Compound & Space group & Theory & Remark & Highest optical phonon frequency at Γ [cm-1] \\
\hline
RuCu$_{3}$Co$_{5}$ & I$\bar{4}$m2 & PET-OMat-S (machine-learned potential) & without LO-TO splitting & 275 \\
Pb$_{2}$NbO$_{4}$ & I4/mmm & SevenNet-0 (machine-learned potential) & without LO-TO splitting & 432 \\
Ir2CoPtSi2 & P3m1 & PET-OMat-S (machine-learned potential) & without LO-TO splitting & 359 \\
Pb$_{5}$MgSe$_{3}$Te$_{3}$ & P3m1 & MACE-MPA-0 (machine-learned potential) & without LO-TO splitting & 208 \\